Simulation summary

monoclinic hafnium(IV) oxide in P21/c, #14, Mo_Hf, charge 0, spin 1, about C1 symmetry, nucleus: Mo with 7 O at 2.01 to 2.19 Å, part of the defect and with the most spin by PBEsol on HSE06 geometries (remark: transition-metal guests' couplings missed their lab check; the orbital term is left out, and may be large) → isotropic ⁹⁵Mo hyperfine coupling a 62.7 MHz, axial ⁹⁵Mo hyperfine coupling b (A∥ = a + 2b) -9.30 MHz
diamond cubic elemental silicon in Fd-3m, #227, Mo_Si, charge 0, spin 1, about Td symmetry, nucleus: Mo with 4 Si at 2.44 to 2.45 Å, part of the defect and with the most spin by DD-PBE0 on HSE06 geometries (remark: transition-metal guests' couplings missed their lab check; the orbital term is left out, and may be large) → isotropic ⁹⁵Mo hyperfine coupling a 27.0 MHz, axial ⁹⁵Mo hyperfine coupling b (A∥ = a + 2b) 0.00 MHz